Simulation summary

K9Fe2S7 (P2_13, no. 198), (1 0 0) surface, K termination above KS by r2SCAN+rVV10 → K surface-atom displacement along the outward normal, referenced to the slab center -0.16 Å
La3ScO6 (R-3), (11-20) surface, ending in half a plane of La over O by r2SCAN meta-GGA → La surface-atom displacement along the outward normal, referenced to the slab center -0.28 Å
tetragonal WO3 (P4/ncc, no. 130), (1 0 2) surface, O termination above O and W by r2SCAN meta-GGA → O surface-atom displacement along the outward normal, referenced to the slab center 0.42 Å
Ni6ZnAl8 (R-3, no. 148), (10-11) surface, a half layer of Zn termination above Ni by r2SCAN meta-GGA → Zn surface-atom displacement along the outward normal, referenced to the slab center -0.16 Å